Calculated properties

With r²SCAN-D4//ωB97X-D3(BJ), we obtain for the gas-phase dissociative electron attachment e⁻ + BCpMe2 → BMe2 + Cp⁻ (remark: not checked against measurements) a thermochemical threshold energy at 0 K of 1.68 eV. With one-shot HSE06 on r²SCAN+rVV10 orbitals and geometries, we obtain for a slab model of the orthorhombic Pbcn HfO2 (011) surface (free-standing, 8 cation layers) (H2O adsorbed on both surfaces at 2 per 38 Å² each, indexed to lattice parameters 4.9, 5.7 and 5.2 Å) (remark: not checked against measurements; sensitive to the arrangement of H; the k-mesh can miss a band edge) an electron affinity (from the bulk band edge, face with the higher vacuum level) of 1.72 eV and an electron affinity (from the bulk band edge, face with the lower vacuum level) of 1.69 eV. Calculations on CdS:Al (wurtzite, P6₃mc) with Al replacing 1.39% of the Cd atoms (2.8×10²⁰ cm⁻³) (ordered doping with neutral centers, lattice parameters constrained to undoped r2SCAN+rVV10 values, excluding spin-orbit coupling) with r2SCAN meta-GGA (remark: the same calculation in HSE06 missed its lab check) yield an optical effective mass along c (undoped host with as many electrons in rigid bands) of 0.287 m_e and an optical effective mass perpendicular to c (undoped host with as many electrons in rigid bands) of 0.314 m_e. With r²SCAN+rVV10, we obtain for clean GaN(10-10) with adsorbed B2H6 (not dissociated, surface concentration 1.01E14 cm-2) (remark: at best metastable, as a reacted form is lower in r2SCAN+rVV10) a deformation energy of the surface of 0.05 eV, a deformation energy of the adsorbate of 0.04 eV, an interaction energy of the deformed adsorbate and surface of -0.80 eV and a nonlocal dispersion term of the adsorption energy of -0.24 eV. With rev-vdW-DF2//r²SCAN+rVV10, we obtain for initially bare Rh(111), after adsorbing 4.0 F per nm² (0.75 nm² cell) (remark: r2SCAN+rVV10 missed its lab check on level shifts; r2SCAN+rVV10's magnetism here may be an artefact) a work function of 6.01 eV and a change in work function from the unmodified surface of 0.57 eV. Calculations on the point defect Co_{i} in A-lanthana with r²SCAN with HSE06 band edges (remark: a lower state may be missing; less sure for a partly filled d or f shell; r2SCAN misplaces the host's 4f levels; an unsure finite-size correction; the host's gap may be too narrow) yield a transition level above valence band (+4/+3) of 0.73 eV and a transition level below conduction band (+4/+3) of 4.55 eV. Calculations on gaseous InMe2(O2CH) (name: (formato)dimethylindium) with binary-encounter-Bethe (BEB) theory on G0W0 levels//ωB97X-D3(BJ) (remark: not checked against measurements) yield an electron energy at the peak of the ionization cross section of 82 eV. Calculations on Ag on Al's site in AuAl2 in Fm-3m (rich limits set by the pure elements or spontaneous vacancies, ignoring other compounds) with RPBE on r²SCAN geometries (remark: not checked against measurements) yield a solution energy (Au-rich, Ag from bulk Ag) of 0.21 eV and a solution energy (Al-rich, Ag from bulk Ag) of 0.83 eV. Calculations on a C atom (in C7H12NZr; bonded to 3 H and N; one of 2 alike) of the adsorbed product of the step O-Zr(C5H5)(NMe2)2* → O-ZrH(C5H5)(NMe2)* + MeN=CH2 (earlier: ZrCp(NMe2)3 binds at O-H and loses NMe2 as HNMe2) on hydroxylated monoclinic ZrO2(-111), with 4.5 bridging OH per nm² (coverage 0.75 per nm²) with HSE06 ΔSCF on r²SCAN+rVV10 geometries (remark: its lab check passed, but had no case like this; the product may have lower forms) yield a core-level C 1s binding energy (from the vacuum level of the adsorbate-free surface, calibrated to one measured line) of 290.10 eV. With harmonic transition-state theory on optB88-vdW//rev-vdW-DF2, we obtain for the reaction CH3NCH* → CH3N* + CH* on Al/Cu-terminated θ-CuAl2(101) (remark: the same calculation in rev-vdW-DF2 missed its lab check on barriers; a lower path, on which other bonds change too, may exist; a lower minimum than the products' lies just after the saddle) a log10 of the backward rate constant in s⁻¹ (300 °C, per site at unit coverages) of -3.4. With HSE06 hybrid DFT, we obtain for the point defect Pd_{Ga} in CuAu-I ordered In0.5Ga0.5As in P-4m2, #115 (spin magnetic moments of 1 and 0 μB in charge states 0 and -1, respectively) a mass-weighted displacement ΔQ between the charge states (0/-1) of 4.12 amu^½ Å and a largest displacement of an atom between the charge states (0/-1) of 0.25 Å. With HSE06 on r²SCAN geometries, we obtain for an In atom (bonded to 6 O at 2.10 to 2.22 Å) in amorphous-phase In2O3 (quenched sample no. 7, free of defects) (remark: such values missed their lab check, which had only other elements; a learned potential made the glass) a quadrupole coupling C_Q of ¹¹⁵In of 144 MHz. Calculations on an ordered monolayer of the alkyne C20H38 (Ge-H* + R-C≡CH → Ge-CH=CHR*, R = octadecyl) on hydrogen-terminated germanium (111) surface with a single hydrogen atom on every outermost germanium atom (molecular coverage 4.81 nm⁻², 2 per periodic cell) with rev-vdW-DF2 (remark: not checked against measurements) yield a reaction energy per molecule (from the uncoated surface and the gas, negative if favourable) of -3.47 eV and a reaction energy per area (from the uncoated surface and the gas, negative if favourable) of -16.7 eV/nm². Calculations on the point defect B_{i} in ordered Ga0.75Al0.25P in P-43m, #215 (chemically ordered alloy) with G0W0 from r²SCAN + r²SCAN relaxation energies (remark: a lower state may be missing; a charge may not be stable; not converged with the cell's size; not checked against measurements) yield a transition level above valence band (+3/+1) of 0.24 eV, a transition level above valence band (+1/0) of 1.74 eV and a transition level above valence band (0/-1) of 1.71 eV. Calculations on the band of the torsion of OH bonded to Si (one mode per cell) at the reacting site before the step O-HfI3* + H → O-HfI2* + HI (earlier: HfI4 binds at O-H and loses I as HI) on α-cristobalite SiO2(101) surface with 4.9 single silanol groups per nm² (1.6 nm² surface cell) with r²SCAN+rVV10 (remark: not checked against measurements) yield an infrared intensity (per cell, field normal to the surface) of 0.1 km/mol. Calculations on an O atom (bonded to 2 Ga and 1 Zn at 1.80 to 1.99 Å) in amorphous GaZnO_x (Ga/Zn = 5/1) (quenched sample no. 3, free of defects) with r2SCAN meta-GGA (remark: such values missed their lab check; a learned potential made the glass) yield a quadrupole coupling C_Q of ¹⁷O of 4.97 MHz and a field-gradient asymmetry η of 0.61. Calculations on the reaction 6 Al(CH3)3(g) + ZrI4(g) → ZrAl2(s) + 4 Al(CH3)2I(g) + 10 CH3(g) with optB88-vdW//rev-vdW-DF2 (remark: this method missed its lab check, putting depositions too far uphill) yield an electronic reaction energy of 17.19 eV, a reaction free energy with each gas at 1 bar (200 °C) of 11.89 eV, a reaction free energy with each gas at 1 bar (300 °C) of 10.95 eV and a reaction free energy with each gas at 1 bar (400 °C) of 10.03 eV. With transition-state theory with Eckart tunneling on CCSD(T)//ωB97X-D3(BJ) (ωB97X-V for some structures), we obtain for the reaction of NiCl2 with SiH2Cl2 to form Ni(SiHCl2)Cl and HCl in the gas phase (remark: not checked against measurements; a large T1 diagnostic; needs a change of spin, so may be far slower; another path, which needs no crossing of spins, may set the rate; its basis overbinds saddles with such heavy atoms, so the barrier is probably too low) a log10 of the rate constant in cm³ molecule⁻¹ s⁻¹ (100 °C, singlet path, high-pressure limit) of -18.0, a log10 of the rate constant in cm³ molecule⁻¹ s⁻¹ (200 °C, singlet path, high-pressure limit) of -16.6, a log10 of the rate constant in cm³ molecule⁻¹ s⁻¹ (300 °C, singlet path, high-pressure limit) of -15.9 and a log10 of the rate constant in cm³ molecule⁻¹ s⁻¹ (400 °C, singlet path, high-pressure limit) of -15.4. Calculations on a Si dangling bond (backed by two Si and one Ge, a centre of the Pb family) near the interface of SiO2 layer on Si0.5Ge0.5(001) strained to match silicon in-plane (0.9 Å into the Si0.5Ge0.5 from interface 1, total charge 0, reaction: Si-F + H2O → Si-OH + HF) with RPBE (remark: one path at one site in one model; not checked against measurements) yield a reverse barrier of 0.83 eV. With rev-vdW-DF2, we obtain for the band of the symmetric Ge-H stretch of GeH2 bonded to two Ge (one mode per cell) at the reacting site after the step Ge2H6(g) → Ge2H5* + H* (at the two atoms of one dimer (bare Si and bare Ge)) on (2×1) reconstruction of clean Si(001) (2.4 nm² surface cell) (remark: not checked against measurements; the product may have lower forms) an infrared intensity (per cell, field normal to the surface) of 21 km/mol. Calculations on a surface Cu atom (bonded to 8 Cu, and to Cl and Mo of the adsorbate; level with the adsorbate-free surface's top heavy atom) beside intact adsorbed MoO2Cl2 on bare Cu(100) (coverage 0.99 per nm²) with PBEsol ΔSCF on r²SCAN+rVV10 geometries (remark: its lab check passed, but had no case like this; at best metastable, as a reacted form is lower) yield a core-level Cu 2p3/2 binding energy (from the Fermi level, calibrated to one measured line) of 932.76 eV and a core-level Cu 2p3/2 binding-energy shift (relative to the substrate's own line) of -0.05 eV. Calculations on monolayer MoSe2 with an adsorbed Pd_5 cluster (lowest-lying isomer found, unreacted with the support) with r²SCAN+rVV10 (remark: this method missed its lab check; this method wrongly makes the bulk metal magnetic) yield an energy per atom relative to the bulk metal of 1.64 eV. With r2SCAN meta-GGA, we obtain for an O atom (bonded to 1 In, 1 Ga and 2 Zn at 1.84 to 2.21 Å) in amorphous mixed oxide of indium, gallium and zinc in the atomic proportions 2:1:2 (quenched sample no. 6, free of defects) (remark: such values missed their lab check; a learned potential made the glass) a quadrupole coupling C_Q of ¹⁷O of -2.33 MHz and a field-gradient asymmetry η of 0.11. With harmonic transition-state theory on r²SCAN+rVV10//rev-vdW-DF2, we obtain for the decomposition of surface-bound CHC(O)CC(O)O to surface-bound CC(O)CC(O)O and hydrogen adatom on Ir(100) (remark: the same calculation in rev-vdW-DF2 missed its lab check on barriers) a log10 of the forward rate constant in s⁻¹ (200 °C) of 4.5, a log10 of the forward rate constant in s⁻¹ (300 °C) of 6.1, a log10 of the forward rate constant in s⁻¹ (400 °C) of 7.2 and a log10 of the backward rate constant in s⁻¹ (300 °C, per site at unit coverages) of 6.1. With ωB97X-D3(BJ), we obtain for the gas-phase ligand exchange Co(tmeda)Cl2 + Zn(C2H5)2 → Co(tmeda)(C2H5)Cl + Zn(C2H5)Cl (tmeda: tetramethylethylenediamine) a reaction entropy at 298 K and 1 bar of -1.4 J/(mol K) and a zero-point contribution to the reaction enthalpy of -1.9 kJ/mol. Calculations on a C atom (bonded to 3 H and N; C-N 1.47 Å; one of 2 alike) of intact adsorbed HfCp(NMe2)3 on (0001)-oriented wurtzite-phase ZnO, surface-hydroxylated to 5.6 bridging OH groups/nm² (0.92 nm⁻² coverage) with r²SCAN+rVV10 (remark: the slab has an unscreened polarization field; partly dissociated, with a bond stretched by over 18%; a bond of the surface opens) yield a shortest bond length C-H of 1.09 Å, a longest bond length C-H of 1.11 Å and a height above the adsorbate-free surface's top heavy atom of 1.4 Å. Calculations on Re2 supported on 4H-SiC(0001) with one H bonded to every surface Si atom (lowest-energy configuration found, surface reaction allowed) with r²SCAN+rVV10 (remark: this method missed its lab check; it reacts with the surface, and a lower structure may well be missing) yield a binding energy per atom against isolated adatoms (positive if bound) of 1.06 eV, an energy per atom relative to the bulk metal of 3.76 eV and a binding energy per atom against free atoms (positive if bound) of 4.20 eV. With r²SCAN ΔSCF on r²SCAN+rVV10 geometries, we obtain for a C atom (in C4H10NSi; bonded to 3 H and N; one of 2 alike) of reacted SiMe2(NMe2)2 (split into C4H10NSi (on Ti), 2 × H (on Ti) and C2H6N (on Ti)) on pristine titanium (0001) substrate (0.84 nm⁻² coverage) (remark: not checked against measurements; other products may be lower; the hole is probably overscreened in this small cell; a charge-transfer final state, so the main line may lie higher) a core-level C 1s binding-energy shift (relative to C bonded to 3 H and N in gaseous SiMe2(NMe2)2, after adding the adsorbate-free surface's work function) of -0.39 eV and a final-state (screening) part of the C 1s shift (relative to C bonded to 3 H and N in gaseous SiMe2(NMe2)2, after adding the adsorbate-free surface's work function) of -1.82 eV. With r2SCAN meta-GGA, we obtain for an O atom (of a hydroxyl; neighbours Zn at 1.89 Å (which has 4 O), Zn at 1.94 Å (4 O), Zn at 2.05 Å (4 O); H at 1.060 Å; 1.06 Å from the defect) at interstitial H (charge +1; as a hydroxyl; nearest metals Zn at 2.4 Å, Zn at 2.4 Å, Zn at 2.5 Å, Zn at 2.6 Å and In at 2.6 Å) in amorphous In-Zn oxide (In:Zn = 1:2) (remark: not checked against measurements; a learned potential made the glass; without the cell's charged background, about 0.2 eV higher per unit of positive charge; with the core hole its sign may differ) an initial-state O 1s binding-energy shift (relative to its element's mean in the defect-free film) of 1.13 eV and an initial-state O 1s binding-energy shift (relative to the same atom without the defect) of 1.12 eV. With r²SCAN+rVV10 on rev-vdW-DF2 geometries, we obtain for an ordered monolayer of the aminosilane C15H35NOSi (O-H* + R-SiMe2(NMe2) → O-SiMe2R* + HNMe2, R = 11-hydroxyundecyl) on surface-hydroxylated alpha-Al2O3(0001) with bridged OH groups at an areal density of 15.3 nm⁻² (molecular coverage 2.04 nm⁻², 2 per periodic cell) (remark: this kind of calculation missed its lab check; such changes were mostly too negative) a change in work function on coating (the step in the vacuum level, with no band bending) of 0.21 eV. With HSE06 on r²SCAN geometries, we obtain for a Ga atom (bonded to 5 O at 1.86 to 2.02 Å) (the 2nd highest in coupling of 3 such) in amorphous In-Ga oxide (In:Ga = 1:5) (defect-free, quenched sample 7) (remark: such values missed their lab check; a learned potential made the glass) a quadrupole coupling C_Q of ⁷¹Ga of 11.1 MHz. Calculations on aluminum diffusion in bulk body-centered cubic molybdenum with r2SCAN meta-GGA (remark: this method missed its lab check) yield an energy of the substitutional Al above the most stable state of Al there of 0.00 eV and an energy of the pair of substitutional Al and a vacancy on Mo sites above the most stable state of Al there of 2.97 eV.